Formula & Symmetry & Method & Result \\
\hline
Zn$_2$Cu$_3$Y & P6/mmm & r2SCAN meta-GGA & unscreened Drude plasma energy 5.96 eV; minimum unscreened ħω_p over polarizations 5.15 eV; lowest plasmon excitation energy 12.38 eV; plasmonic quality factor −ε$_1$/ε$_2$ at 633 nm 1.6; solar absorptance of an opaque sample 27 %; light transmittance τ$_v$ of a 10 nm layer 47 % \\
Rh$_3$Nb$_{13}$ & Amm2 & r2SCAN meta-GGA & spectral extent of optical hyperbolicity 0.00 eV; average interband ε₂ between 800 and 2500 nm 73 \\
La$_3$BC$_3$ & Cmcm & r2SCAN meta-GGA & interband contribution to ε$_2$ at 3 eV 11; interband contribution to ε$_2$ at 5 eV 5.9 \\
VFe5Al2 & I4/mmm & r2SCAN meta-GGA & ε′(633 nm) 6.7; ε$_2$ at 633 nm 23 \\
Tl2PaF7 & C2/c & r2SCAN shifted to the HSE06 gap & refractive index n$_c$ at 589 nm 1.80; b-axis refractive index at 589 nm 1.85; RI (589 nm, ⊥ bc plane) 1.85 \\
NiNb4S8 & P63/mmc & r2SCAN meta-GGA & logarithmic volume derivative of the magnetic moment 1.18; K 74.6 GPa \\
PtPdMo$_3$N & P2$_1$3 & r2SCAN meta-GGA & closest Mo–N contact distance 2.13 Å; closest Pd–Pt contact distance 2.58 Å \\
Sn$_2$InMg$_2$ & P4/mbm & r2SCAN meta-GGA & lightness in the CIE L*a*b* color space 91; colour parameter a* 0.00; b* value 6; CIE 1976 a,b chroma 6 \\